Simulation summary

Crystal & System & Theory & Remark & Infrared intensity I$_{⊥}$ (per cell, field perpendicular to the surface plane) [km/mol] \\
\hline
hydroxylated α-cristobalite SiO$_{2}$(101) (single silanols, 4.9 OH/nm²) & band of the C-H stretch of CH3 bonded to C (mixed with the antisymmetric C-H stretch of CH2 bonded to C and Zn; one mode per cell) at the reacting site after the step Hf-O-H* + ZnEt2 → Hf-O-ZnEt* + C2H6 (earlier: HfCl4 binds at O-H and loses Cl as HCl, then H2O replaces the grafted group's Cl with OH, releasing HCl (three times)), A$_{cell}$ = 1.6 nm² & DFT-PBEsol & not checked against measurements; another conformer than in r2SCAN+rVV10; the product may have lower forms & 15 \\
NH$_{2}$/H-terminated Si(100)-(2×1) (one of each per dimer, all NH$_{2}$ on the same side of the dimer row) & band of the antisymmetric N-H stretch of NH2 bonded to Si (4 modes per cell) at the reacting site before the step N-H* + HfCl4 → N-HfCl3* + HCl, A$_{cell}$ = 1.2 nm² & r2SCAN+rVV10 & not checked against measurements & 3.9 \\